Computed values

Within B2GP-PLYP-D3(BJ)//ωB97X-D3(BJ), the gas-phase dissociation WOCl4(NCMe) → WOCl3(NCMe) + Cl (NCMe: acetonitrile) (remark: not checked against measurements) is found to have a ΔE_diss(0 K) of 2.66 eV.
The removal of one surface atom as CF2(g) on clean C(100)-(2×1) surface of diamond, with symmetric dimers, after uptake of 15.8 F atoms/nm² (periodic surface cell, 1.01 nm² in area) was studied in RPBE//r²SCAN+rVV10 (remark: not checked against measurements; an upper bound; r2SCAN+rVV10's magnetism here may be an artefact), where its E_rem, lowest value among the sites found, any ligands sourced from the surface equals 6.13 eV.
the production of SiH3O⁻ plus BCl2 by dissociative attachment of a free electron to vapor-phase BCl2(OSiH3) was studied in ωB97M-V//ωB97X-D3(BJ) (remark: not checked against measurements), where its 0 K thermochemical threshold energy equals 3.29 eV.
The reaction MoOF4 → MoOF3* + F* on Cu2O(100) with a bridging OH density of 5.6 nm⁻², as a model of the native oxide on Cu (1.43 nm² supercell, gas pressure 10 Pa) was studied in transition-state theory on optB88-vdW//r²SCAN+rVV10 (remark: r2SCAN+rVV10 missed its lab check on sticking probabilities; a lower path may exist; an electron probably moves on adsorption; with estimated vibrations), where its log10(k/s⁻¹) from the adsorbed state at 250 °C equals 2.1.